Computed values

compound, symmetry, system, theory, remark, result
(110)-oriented tetragonal AgCa3Mg2 surface, P4/mmm, t_film = 5.2 Å, HSE, -, calculated band gap 0.00 eV
tetragonal Cd3S4Se2Zn3, P-4m2, "neutral Cd-on-Zn antisite defect (next to 2 S and 2 Se), supercell size: 24 atoms, reference: pure elements", BLYP+D3(BJ), -, formation energy 0.41 eV
orthorhombic Lu6SiZn5, Cmmm, -, r²SCAN, -, density of states within about 0.4 eV of the Fermi level 0.553 states/eV per atom
trigonal CuF6MgNa, P312, -, GGA-PBEsol, -, largest spin moment on one atom 1.120 μB
(001)-oriented orthorhombic O5Sc2Ti surface, Cmcm, t_film = 20.0 Å, PBEsol+DMFT, -, calculated band gap 3.96 eV
Mn2V2O7, P-1, "neutral O vacancy (4-fold site), 66-atom cell, from the pure elements", r²SCAN+rVV10, doubtful: it includes the strain energy of another functional's geometry, formation energy 4.42 eV
tetragonal GeNi2O4, I4_1/amd, "In dopant on a Ge site, 1/4 substitution", GGA-PBEsol, -, net spin moment of the cell 15 μB; largest spin moment on one atom 1.506 μB
Cu17In2, R-3m, "Li substituting for Cu (14-fold site), 1 in 34", GGA-PBEsol, -, density of states within about 0.4 eV of the Fermi level 0.346 states/eV per atom
tetragonal Ca4Ir, I4_1/amd, -, r²SCAN, -, density of states within about 0.4 eV of the Fermi level 0.562 states/eV per atom
tetragonal GeO8Si2Sn, P-4, -, HSE, -, calculated widest gap near the Fermi level 5.616 eV; calculated gap between filled and empty levels 5.616 eV
monoclinic Mo2ReS8Sn, Cm, "Sb dopant on a Mo site, 1/4 substitution", rev-vdW-DF2, -, density of states within about 0.4 eV of the Fermi level 0.245 states/eV per atom
UPbO4, Pbcm, "Ga substituting for Pb, 1 in 4", r²SCAN, -, net spin moment of the cell 1 μB; largest spin moment on one atom 0.425 μB